First-principles data

r2SCAN predicts that the (111) surface of MgVO3 [Cmcm] has a valence band maximum below the vacuum level of 4.45 eV.
r2SCAN gives Y4Zr3O12 [P-1] a bulk modulus K of 169 GPa.
G0W0@r2SCAN predicts that HfN [P-6m2] has a hot-electron lifetime at 2 eV (G0W0) of 5.1 fs, an electron λ_inel (2 eV, G₀W₀) of 2.1 nm, an electron λ_inel (5 eV, G₀W₀) of 1.5 nm, a τh at 2 eV (G₀W₀) of 2.6 fs and a G0W0 hole inelastic mean free path at 2 eV of 1.2 nm.
r2SCAN, from the optical spectrum predicts that Mg4Pt2GaGe [No. 187] has a Drude plasma energy ħω_p of 4.75 eV.
linear response in r2SCAN predicts that ScAg5 [No. 12] (spin-orbit: if heavy) has a λe-ph of 0.26.
r2SCAN predicts that the (101) face of RuIr2 [No. 71] has a work function of 5.37 eV.
r2SCAN gives MnZn2 [No. 141] a largest local moment of 3.55 μB, a net magnetization of 0.00 T, an absolute value of the spin polarization at EF of 0.00 % and a FM stabilisation energy against the most favourable competing order of -10 meV per magnetic atom.
r2SCAN+rVV10 predicts that CaMgBi [No. 139] has an E_f of -0.73 eV atom⁻¹.
r2SCAN gives KNa2AsO4 [I-42m] an E_f of -1.89 eV atom⁻¹.
r2SCAN gives rhombohedral Lu6MoO12 [No. 148] a lattice thermal conductivity along the a axis at 300 K from the Boltzmann transport equation with r2SCAN of 2.82 W m-1 K-1, a component of the lattice thermal conductivity tensor along b at 300 K (DFT-r2SCAN, BTE) of 2.82 W m-1 K-1, a r2SCAN BTE lattice thermal conductivity along c at 300 K of 3.86 W m-1 K-1, a phonon mean free path at which the normalized cumulative κL reaches 0.5 (BTE with r2SCAN, T = 300 K) of 34.3 nm, a κL (avg., isotopically pure, 300 K, r2SCAN-BTE) of 3.17 W m-1 K-1 and a four-phonon contribution to the total scattering rate of heat-carrying phonons at 300 K (BTE, r2SCAN) of 21.8 %.
r2SCAN gives CaGaGe [No. 194] a Fermi velocity (RMS average) of 4.19 10⁵ m/s, a plasma frequency ωp along a of 1.82 eV, an unscreened plasma frequency along b of 1.82 eV and an ωp (E ∥ c) of 2.99 eV.
r2SCAN predicts that V3Re [Fm-3m] has a V/N of 13.4 Å³ per atom.